Within r2SCAN, TaV$_2$Pt (Ama2, No. 40) is found to have an electric field gradient V$_{zz}$ at Pt of -3.74 ×10²¹ V/m² and a platinum electric field gradient (EFG) asymmetry parameter of 0.24.

Within r2SCAN+rVV10 and r2SCAN, ZnAl$_2$Te$_3$Se (P1, No. 1) is found to have a h⁺ polaron eff. mass of 0.63 m₀.

Within r2SCAN with HSE06 band edges, S$_{F}$ in tetragonal yttrium oxyfluoride (defect formation energy minimized over growth conditions) is found to have a formation energy at the VBM for charge state +2 of -0.22 eV.

Mn$_2$Pd$_3$Pt (Cmmm, No. 65) was studied in r2SCAN+SOC, where its m$_{orb}$(Mn) for M ∥ b equals 0.019 μB and its orbital moment μ$_L$ of Mn for spins parallel to the c axis equals 0.027 μB.